| formula | case | method | remark | result |
|---|---|---|---|---|
| wurtzite CoO(0001) with 5.7 bridging OH per nm² (a model of cobalt's native oxide) | (cyclopentadienyl)tris(dimethylamido)hafnium adsorbed, 1.40 nm² cell | r2SCAN+rVV10 | includes a rearrangement of the surface | shortest distance from the molecule's Hf to the surface's O 2.19 Å; shortest distance from the molecule's N to the surface's Co 2.10 Å; shortest distance from the molecule's N to the surface's H 1.66 Å; elongation of the molecule's most stretched Hf-N bond on adsorption 12 %; net Bader charge of the adsorbed molecule 0.10 e |
| a-SiO<sub>2</sub> with a surface OH coverage of 4.1 per nm² | HfCl4 adsorbed on a full inhibitor layer of (dimethylamino)dimethyl(3,3,3-trifluoropropyl)silane (bound by SiMe2(C2H4CF3)(NMe2) + H* → SiC5H10F3* + C2H7N; 2.1 per nm²), less one molecule per cell,, 1.45 nm² supercell | r2SCAN+rVV10 | one patch of a glass that a learned potential made; the slab has a lower form | shortest distance from the molecule's Hf to the surface's O 2.38 Å; height of the precursor's Hf above the undisturbed layer's top heavy atom -2.8 Å; net Bader charge of the adsorbed molecule -0.02 e |